## ScAl [Pm-3m], Re diffusion via vacancies, on Al's site, paired with a vacancy of Al, rich limits set by the pure elements or spontaneous vacancies, ignoring other compounds
RPBE on r²SCAN geometries results
remark: the same calculation in r2SCAN missed its lab check; diffusion in real samples may be far faster
activation energy of diffusion with equilibrium vacancies, Sc-rich: 3.12 eV
activation energy of diffusion with equilibrium vacancies, Al-rich: 3.98 eV

## Si-C cleavage by F⁻(aq) in SiF3-CH2CH2SiH3 (cluster model for SiC or SiCO), 3 further explicit waters, etchant at 1 mol/L, associative path
LC-ωPBE-D3(BJ)/SMD//B3LYP-D4 results
remark: this method missed its lab check; the change with temperature is unreliable
log10 of the per-bond transition state theory rate in s⁻¹ at 80 °C in 1 M etchant: -7.7

## amorphous InGaZnO4 generated with a cooling rate of 3 K/ps, O atom (bonded to 2 In and 1 Zn; to 2 In, 1 Ga and 1 Zn without the defect; 2.95 Å from the defect) at an O vacancy with one H 2.1 Å away (charge -1; as H on metal; the missing O was bonded to 2 In, 1 Ga and 1 Zn; the metals nearest to the vacant site are In at 1.3 Å, In at 2.1 Å, Ga at 2.3 Å, Zn at 2.7 Å and Ga at 3.4 Å)
r²SCAN results
remark: not checked against measurements; a learned potential made the glass; metals trap two of the electrons, and in HSE06 such forms are almost never as stable as charge +1; without the cell's charged background, about 0.2 eV higher per unit of positive charge; with the core hole its sign may differ
initial-state O 1s core-level binding energy shift relative to the O average in the defect-free film: -0.90 eV
ΔEB(O 1s, initial state) with respect to the same site in the defect-free cell: -0.39 eV

## aqueous cleavage of the Si-Si bond of SiF3-SiH2BH3⁻ (a cluster model of boron-doped silicon) by F⁻, 3 further explicit waters, etchant at 1 mol/L, associative path
ωB97M-V/C-PCM//B3LYP-D4 results
remark: this method missed its lab check; no saddle was found, so a constrained structure stands in for it; in ωB97M-V/SMD it lies below a neighboring minimum, so is no barrier from that side; continuum solvation is poor at so high a charge
activation free energy from the separated reactants to the first transition state (Si–F bond formation) at 25 °C: 47.1 kJ/mol

## trimethylsilylated amorphous SiO2 (2.1 OSi(CH3)3 nm⁻², 2.1 OH nm⁻²), etch step (*O)3Si(OH) + HF(g) + HF(g) → (*O)2SiF(OH) + *OH + HF(g) (HF breaking the Si-O back bond, with a second HF as the proton's relay), at the Si that starts bonded to O at 1.60, O at 1.61, O at 1.62 and O at 1.65 Å, whose 1.60 Å bond breaks, 1.45 nm² cell
RPBE//r²SCAN+rVV10 results
remark: not checked against measurements; a better way to the gas may need less; one patch of a glass that a learned potential made; one site of one small amorphous model
desorption energy E_des of the volatile product: 0.13 eV

## B diffusion along the coincidence interface of Cu(111) with N-terminated WC-type TaN(0001), matched at 4:3 surface cells, rotated by 30°, TaN strained by -0.6% and -0.6%
r²SCAN results
remark: this method missed its lab check; an idealized interface
Ea along [-101], with any defect formation energy included: 1.40 eV
Ea along [1-21], with any defect formation energy included: 1.40 eV
change in diffusion activation energy from bulk to boundary (direction of lowest activation energy): 0.44 eV
effective boundary activation energy with segregation, Qgb + E_seg, minus the bulk activation energy (lowest-Q direction): -1.04 eV

## aqueous-phase [Cr(C2H3N3)2(H2O)4]3+, octahedral, quartet, ligand bound by 2 ring N, protonated at ring N ×2; ligand, in any protonation state: 1,2,4-triazole
B3LYP-D4/C-PCM with no outer waters results
bond distance from Cr to the endocyclic N atom of the ligand: 2.026 Å
shortest Cr–O(water) distance: 1.996 Å
longest Cr–OH2 bond length: 2.024 Å

## CoSi2 [Fm-3m], cleavage on the (211) plane, fluorite-type structure, cut between atomic planes 1.08 Å apart, with Co and Si outermost on both sides
PBEsol on rescaled r²SCAN geometries results
remark: not checked against measurements
relaxed W_sep (1×1 cell, total for the two surfaces): 4.18 J m⁻²
unrelaxed work of separation (both surfaces combined): 4.54 J m⁻²
σ_max of the rigid traction–separation curve (estimated at the r²SCAN peak position): 31.1 GPa

## otherwise H-covered Ge(110), band of the Si-H stretch of SiH bonded to Ge (mixed with the Ge-H stretch of GeH bonded to three Ge; one mode per cell) at the reacting site after the step SiH3* → SiH* + H2(g) (at two bonded surface atoms (Ge-SiH3 and Ge-H)), 1.4 nm² cell
rev-vdW-DF2 results
remark: not checked against measurements; the product may have lower forms
IR intensity per cell with the field normal to the surface: 0.2 km/mol

## bare (110) surface of rutile TiO2, Mo atom (in F4Mo; bonded to 4 F, and to 2 O of the surface) of reacted MoF6 (split into F4MoO (with O from the slab, on O and Ti) and 2 × F (on Ti)), coverage 0.87 per nm²
r²SCAN+rVV10 results
remark: other products may be lower
smallest bonded Mo–F distance: 1.82 Å
largest bonded Mo–F distance: 2.26 Å
minimum Mo–O bond distance to the substrate: 1.67 Å
d_max(Mo–O_surf): 1.92 Å
height along the surface normal, measured from the adsorbate-free slab's topmost heavy atom: 2.2 Å

## monoclinic ZrO2 [P21/c], Ga on Zr's site next to Ge on Zr's site, charge 0, spin 1/2, about C1 symmetry, nucleus: Ge with 6 O at 1.87 to 2.00 Å, part of the defect, 1.88 Å from the atom with the most spin
HSE results
remark: a lower, rearranged state exists; the isotropic part lacks core polarization
⁷³Ge A-tensor principal component with the smallest absolute value: 10.9 MHz
⁷³Ge hyperfine principal value A2 (ordered by magnitude): 11.0 MHz
principal ⁷³Ge HFCC of greatest magnitude: 11.7 MHz

## clean C54 TiSi2(001) surface, surface Ti atom (bonded to 7 Si, and to 5 C of the adsorbate; 0.4 Å above the adsorbate-free surface's top heavy atom) beside reacted TiCp(NMe2)3 (split into C6H18N3Ti (on Si and Ti) and C5H5 (on Ti)), coverage 0.64 per nm²
RPBE ΔSCF on r²SCAN+rVV10 geometries results
remark: its lab check passed, but had no case like this; the thin slab distorts; the surface is metastable, as it has a lower form; its calibration, in a metal, may not carry over; other products may be lower
BE(Ti 2p3/2) relative to the Fermi edge with single-line experimental calibration: 454.24 eV